Simulation summary

Formula & Symmetry & System & Functional & Remark & Result \\
\hline
InCu3Ag & P-1 & neutral copper vacancy (V_Cu) (site 3 of 4), 30-atom cell & HSE06 hybrid DFT & - & density of states within about 0.4 eV of the Fermi level 0.240 states/eV per atom \\
BiZrHf & I4mm & neutral zirconium vacancy (V_Zr), 27-atom cell, from the pure elements & OFR2 & doubtful: it includes the strain energy of another functional's geometry & formation energy 1.9 eV \\
Ti4BTe2 & I4/m & neutral interstitial boron (B_i), 28-atom cell & HSE06 hybrid DFT & - & density of states within about 0.4 eV of the Fermi level 0.455 states/eV per atom \\
PbCsCO3F & P-6m2 & silicon substituting for carbon (Si_C), 1 in 6 & r2SCAN meta-GGA & doubtful: the cell's symmetry or starting geometry may have kept it from a lower structure & substitution energy -1.6 eV \\
RhCu2Zn5 & C2/m & neutral Zn vacancy (next to 4 Cu, 2 Rh and 6 Zn), 32-atom cell, from the pure elements & PET-OMAD-S (machine-learned potential) & - & formation energy 1.2 eV \\
stannite-type CZTSe & - & rhenium substituting for copper (Re_Cu), 1 in 8 & DFT (PBEsol) & doubtful: the moment doesn't fit the electron count, so bands are partly filled on this k-mesh & net spin moment of the cell 0.718 μB; largest spin moment on one atom 0.246 μB \\
Ag2GeS2Te & Imm2 & (010) surface, 5.9 Å film & HSE06 hybrid DFT & - & surface energy 0.2 J/m² \\
AgYCaS3(100) surface & P2_1/m & 7.3 Å film & r2SCAN+SOC & - & ionization potential 5.1 eV \\
SiSSe & C2/m & bismuth substituting for silicon (Bi_Si), 1 in 12 & r2SCAN+D3(BJ) & - & theoretical widest gap near the Fermi level 2.184 eV; theoretical gap between filled and empty levels 0.250 eV \\
Co7Ti4Ge6 & Im-3m & tantalum substituting for titanium (Ta_Ti), 1 in 8 & DFT (PBEsol) & - & lattice constant a 7.570 Å; mean distance from the doped site to its 12 nearest neighbours 2.708 Å; change in volume per atom 0.411 % \\
Sn3Y4La2N2 & I-4m2 & - & DFT (PBEsol) & - & formation energy -1.1 eV per atom \\
WTa11(010) surface & Cmmm & 6.9 Å film & DFT (PBEsol) & - & theoretical band gap 0.0 eV \\
InAl3N4 & Pm & - & DFT-LDA & - & theoretical widest gap near the Fermi level 2.236 eV; theoretical gap between filled and empty levels 2.236 eV \\
In2CuAu3 & P4mm & gallium substituting for indium (Ga_In) (next to 6 Au and 4 Cu), 1 in 8 & r2SCAN+SOC & - & density of states within about 0.4 eV of the Fermi level 0.322 states/eV per atom \\
OsSi2 (osmium disilicide) & Cmce & (001) face, 10.3 Å film & TM & doubtful & work function 4.9 eV \\
Nb2Ru & P-3m1 & - & MS1 & - & density of states within about 0.2 eV of the Fermi level 0.425 states/eV per atom \\